crystal, space group, case, functional, remark, average electron effective mass [m_e]
tetragonal ordered Hf0.75Zr0.25O2, #121, -, PW91, -, 0.84
trigonal GaB3N3P, #156, with the lattice vectors of AlB3N3P, PBE+D3(BJ), -, 0.47
orthorhombic Cr3LiO8, #58, -, GGA-PBEsol, not the ground state, 1.09
WS3, P-421m, -, LDA, -, 1.75